First-principles data

AgIn3Sb2Te2 (P-4m2) / HSEsol / electronic permittivity: 11.37 / lowest optical vibration at Γ: 35 cm⁻¹ / highest vibration at Γ, with the longitudinal shift: 195 cm⁻¹
Sc3HfSi8 (Pmm2), (013) surface plane / r²SCAN / surface energy: 1.39 J/m2
Y6BeSe5 (C2/m), (11-1) surface plane / r²SCAN / surface energy: 0.89 J/m2
Fe7Al3 (C2/m) / r²SCAN / shear modulus: 59 GPa / Young's modulus: 157 GPa